DFT results

| Formula | Symmetry | Case | Functional | Remark | Isotropic ¹¹⁹Sn hyperfine coupling a [MHz] | Axial ¹¹⁹Sn hyperfine coupling b (A∥ = a + 2b) [MHz] |
|---|---|---|---|---|---|---|
| rutile SnO2 | P42/mnm | Au on Sn's site, charge 0, spin 1/2, about C2h symmetry, nucleus: Sn with 6 O at 2.01 to 2.07 Å, 3.22 Å from the atom with the most spin, mean of 2 alike | DD-PBE0 on HSE06 geometries | the isotropic part lacks core polarization | 140 | -6.23 |